Computed values

Within DFT (LDA), the manganese iron silicide MnFeSi₈ (Cmmm) (remark: doubtful) is found to have a magnetic moment of 0.00 μB/atom.
Within LDA+U, kagome-staircase Ni₃V₂O₈ is found to have a magnetic moment of 0.46 μB/atom.
Sr2ScRuO6 (Fm-3m) (on the lattice of Ba2ScRuO6) was studied in WC, where its magnetic moment equals 0.26 μB/atom.
Mo₂MnVPt₄ intermetallic (Cmmm) was studied in AM05, where its magnetic moment equals 0.31 μB/atom.